DFT results

| Formula | Space group | System | Method | Remark | Bulk modulus [GPa] |
|---|---|---|---|---|---|
| rhombohedral ZrTe2 | R-3m, #166 | - | DFT-LDA | - | 33 |
| tetragonal Ba5As2OSe | P4/mmm, #123 | - | MACE-MPA-0 (machine-learned potential) | - | 37 |
| cubic Ba2IrPdO6 | Fm-3m, #225 | - | r2SCAN meta-GGA | doubtful: the cells may be in different spin or electronic states, so their differences needn't come from the stated change | 139 |
| monoclinic ordered Al0.125In0.375Ga0.5As0.75Sb0.25 | Pm, #6 | - | PET-OMAD-S (machine-learned potential) | - | 55 |
| monoclinic ordered ZrS1.5Se0.5 | Pm, #6 | - | rev-vdW-DF2 | - | 36 |
| orthorhombic V2Pd3Au3 | Fmmm, #69 | - | MACE-MPA-0 (machine-learned potential) | - | 151 |
| tetragonal Al5PtCo2 | I4/mmm, #139 | - | GGA-PBEsol | - | 158 |
| trigonal Co2Cu7 | P-31m, #162 | - | GGA-PBEsol | - | 182 |
| USn3 | Pm-3m | - | r2SCAN meta-GGA | not the ground state; doubtful | 61 |
| Pb3Cd3SeTe5 | Cm | - | MACE-MPA-0 (machine-learned potential) | - | 16 |
| InAl4P4As | I-4 | on the lattice of GaAl4P4As | GFN1-xTB (tight binding) | - | 75 |
| tetragonal MgPd5Cu2 | I4/mmm, #139 | - | PET-MAD-S 1.6 (machine-learned potential) | - | 141 |